DFT results

At the DFT (r2SCAN) level, BiTeI (space group P3m1, no. 156) shows a cohesive energy of 2.36 eV atom⁻¹.
At the DFT (r2SCAN) level, chalcopyrite GaAgSe₂ shows a cohesive energy of 3.23 eV atom⁻¹. In experiments on GaAgSe2 (I-42d), the cohesive energy is 3.651 eV per atom (mass spectrometry).
According to DFT (r2SCAN), CsSbS₂ (space group P2₁/c, no. 14) has a cohesive energy of 3.16 eV atom⁻¹.
At the DFT (r2SCAN) level, FeB-type NiY (space group Pnma, no. 62) shows a cohesive energy of 4.75 eV atom⁻¹.
According to RPA, rock-salt HfC (space group Fm-3m) (on the r2SCAN structure) has a cohesive energy of 7.77 eV atom⁻¹. Experiment gives it a cohesive energy of 1510 kJ/mol, or 7.825 eV per atom (B1).
At the DFT (r2SCAN) level, half-Heusler LiCdP (space group F-43m) shows a cohesive energy of 2.59 eV atom⁻¹.
According to r²SCAN+rVV10, kotoite (Mg₃B₂O₆) has a cohesive energy of 6.12 eV atom⁻¹.
At the r²SCAN+rVV10 level, K₃B₆O₁₀Br (space group R3m, no. 160) shows a cohesive energy of 6.10 eV atom⁻¹.